{"compound": "C7H7N5O3", "space_group": "P-1, triclinic", "method": "r2SCAN+rVV10", "mean atoms-in-molecules (AIM) charge on C [e]": 1.07, "mean atoms-in-molecules (AIM) charge on H [e]": 0.38, "mean atoms-in-molecules (AIM) charge on O [e]": -1.20, "mean atoms-in-molecules (AIM) charge on N [e]": -1.32}
{"compound": "C11H6Fe3N2O8S2", "space_group": "P-1, triclinic", "method": "r2SCAN+rVV10", "mean atoms-in-molecules (AIM) charge on Fe [e]": 0.83, "mean atoms-in-molecules (AIM) charge on C [e]": 0.88, "mean atoms-in-molecules (AIM) charge on O [e]": -1.19, "mean atoms-in-molecules (AIM) charge on N [e]": -1.28, "mean atoms-in-molecules (AIM) charge on H [e]": 0.19, "mean atoms-in-molecules (AIM) charge on S [e]": -0.61}
{"compound": "Y-Sc-Cu compound YSc3Cu4", "space_group": "P4/mmm, tetragonal", "method": "r²SCAN", "mean atoms-in-molecules (AIM) charge on Y [e]": 1.51, "mean atoms-in-molecules (AIM) charge on Sc [e]": 1.48, "mean atoms-in-molecules (AIM) charge on Cu [e]": -1.49}
{"compound": "HgC2NH8Br3", "space_group": "P2_1/m, monoclinic", "method": "r2SCAN+rVV10", "mean atoms-in-molecules (AIM) charge on N [e]": -1.12, "mean atoms-in-molecules (AIM) charge on H [e]": 0.21, "mean atoms-in-molecules (AIM) charge on Hg [e]": 0.69, "mean atoms-in-molecules (AIM) charge on C [e]": 0.12, "mean atoms-in-molecules (AIM) charge on Br [e]": -0.49}